Calculated properties

formula	space group	case	method	remark	result
Si dangling bond bonded back to two Si atoms and one O atom near the interface between SiO2 and Si(001), model 3	-	0.7 Å into the Si from interface 2, total charge -1, reaction: Si-H → H in one of that atom's back bonds	DFT-r2SCAN	one path at one site in one model; a carrier stays in the bands, so the reacting atoms have another charge; only H's modes are counted, with one too many at the saddle; the same calculation in HSE06 missed its lab check	zero-point energy correction to the forward activation energy, with hydrogen -0.048 eV; ΔZPE of the forward barrier for D -0.034 eV; ZPE(transition state) − ZPE(final state) for hydrogen -0.013 eV; zero-point shift of the backward barrier, ²H -0.009 eV; zero-point energy of the products minus that of the reactants, with hydrogen -0.035 eV; zero-point energy contribution to ΔE of reaction, with deuterium -0.025 eV
amorphous HfOF2 (a-HfOF2)	-	reaction Hf* + F* + Ga(NMe2)3(g) → Hf(NMe2)* + GaF(NMe2)2(g) at a top Hf atom (originally bonded to 6 F), 1.39 nm² surface cell	rev-vdW-DF2//r2SCAN+rVV10	not checked against measurements; one site of one small amorphous model	ΔE_rxn for the ligand-uptake step 0.17 eV
amorphous 3:1:1 indium-gallium-zinc oxide	-	Ga atom (bonded to 4 O; 3.53 Å from the defect) at an O vacancy (charge 0; the missing O was bonded to 2 In and 1 Ga; nearest metals In at 1.4 Å, Ga at 1.8 Å, In at 2.9 Å, In at 3.3 Å and Zn at 3.5 Å)	DFT-r2SCAN	not checked against measurements; a learned potential made the glass; includes a lasting rearrangement of the glass; with the core hole its sign may differ	Ga 1s binding energy shift in the initial-state approximation, relative to the Ga mean in the pristine film 0.05 eV; initial-state Ga 1s core-level binding energy shift relative to the same atom in the defect-free structure 0.08 eV
zinc-blende GaAs	-	complex formed by a Ga-site vacancy and a S-for-As substitution, charge -1, spin 1/2, about Cs symmetry, nucleus: Ga with 4 As at 2.46 to 2.50 Å, 2.47 Å from the atom with the most spin, mean of 2 alike	PBEsol on HSE06 geometries	-	Voronoi spin population of the atom 0.030 electrons
gas-phase reaction SnCl4 + PH3 → Sn(PH2)Cl3 + HCl	-	-	ωB97X-D3(BJ)	-	r(Sn–Cl) of the reacting bond in the first reactant 2.28 Å; Sn-Cl Mayer BO (reacting bond, reactant 1) 1.04; Hirshfeld partial charge on the Sn atom of the first reactant 0.56 e; separation between the H and P atoms of the second reactant's reacting bond 1.42 Å; Mayer bond order (MBO) of the reactive H–P bond in the second reactant 0.98
1T-HfS2	-	Pd-for-Hf substitution	DFT-HSE06	a further charge may be stable	maximum stable charge state 0.00 e
polar Pca2₁ phase of HfO2 with 3.12 cat.% Sc and 3.12 cat.% V	-	fully relaxed, one Hf30ScVO64 SQS, uniform shift-across (SA) switching path through Pbcm, O passing through the cation planes	DFT-r2SCAN	the same calculation in r2SCAN+rVV10 missed its lab check; real films switch at far lower fields	homogeneous-switching coercive field from the path's steepest slope, forward 16.8 MV/cm; E_c (intrinsic, max. path slope, backward) 16.6 MV/cm
reaction Ir(cod)(Cp)* → Ir(cyclo[CCHCHCHCH])(cod)* + H* on Ir(211) precovered with 7.7 O per nm²	-	1.82 nm² cell, cod: 1,5-cyclooctadiene	r2SCAN+rVV10//rev-vdW-DF2	the same calculation in rev-vdW-DF2 missed its lab check on clean surfaces' barriers; the barrier may be too low, as DFT didn't follow the whole path; the clean surface was searched harder than the layer; it binds differently on the clean surface; the clean surface's value is doubtful	TS energy shift, covered minus clean surface, gas-referenced 1.57 eV
4H-SiC	-	complex formed by a F interstitial defect and Si on the C site, 4H polytype, charge +1, on the C site with 4 Si at 1.89 Å, atom: Si with 1 F at 1.64 Å and 3 Si at 2.11 to 2.16 Å, part of the defect	r2SCAN ΔSCF	such values missed their lab check; the frozen core may make Si's shifts 10 to 20% too large	Si 2p XPS chemical shift vs. the mean of all silicon sites in the defect-free crystal -1.03 eV; Si 2p BE shift due to initial-state effects, relative to the pristine bulk value averaged over Si sites -0.91 eV; ΔE_B(Si 2p) due to final-state effects (vs. site-averaged Si in the pristine host) -0.12 eV
gas-phase ligand exchange NiH(tmeda)Cl + SiH4 → NiH2(tmeda) + SiH3Cl	-	tmeda: tetramethylethylenediamine	collision-limit rate theory on r2SCAN-D4//ωB97X-D3(BJ)	not checked against measurements; no saddle was found, and the real rate may be far lower; a ground state's spin is unsure; needs a change of spin, so may be far slower; a second search found a slower path, over a saddle	log₁₀ k_∞ at 100 °C (upper limit, triplet PES, k_∞ in cm³ molec⁻¹ s⁻¹) -15.0; log₁₀ k_∞ at 200 °C (upper limit, triplet PES, k_∞ in cm³ molec⁻¹ s⁻¹) -13.8; log₁₀ k_∞ at 300 °C (upper limit, triplet PES, k_∞ in cm³ molec⁻¹ s⁻¹) -13.0; log₁₀ k_∞ at 400 °C (upper limit, triplet PES, k_∞ in cm³ molec⁻¹ s⁻¹) -12.5
ZrB2	P6/mmm	Sn on B's site	DFT-r2SCAN	-	Bader charge on Sn -0.53 e; local magnetic moment on Sn 0 Bohr magnetons; V_rel 19.4 Å3; closest Sn-B contact 2.11 Å; closest Sn-Zr contact 2.68 Å
AlEt3 adsorbed on bare AlN(10-10)	-	non-dissociative adsorption, θ = 1.08 nm⁻²	r2SCAN+rVV10	not checked against measurements; partly dissociated, with a bond stretched by over 18%; counts from the monomer, though the vapour can be largely dimers; at best metastable, as a reacted form is lower in r2SCAN+rVV10	electronic adsorption energy ΔE_ads, exothermic negative -3.55 eV